Computed values

1. clean (1̄11) face of ZrO₂ in the monoclinic phase, surface Zr atom (bonded to 5 O, and to O of the adsorbate; 1.1 Å below the adsorbate-free surface's top heavy atom) beside intact adsorbed CF3COOH, surface concentration Γ = 0.75 nm⁻²: r²SCAN ΔSCF on r²SCAN+rVV10 geometries (remark: its lab check passed, but had no case like this; at best metastable, as a reacted form is lower; a bond of the surface opens; less sure for a transition metal in a compound) EB(Zr 3d5/2) − EB(substrate Zr 3d5/2) -0.06 eV, Zr 3d5/2 core-level shift excluding final-state screening, relative to the same line of the substrate -0.22 eV, final-state term of ΔEB(Zr 3d5/2) relative to the substrate peak 0.16 eV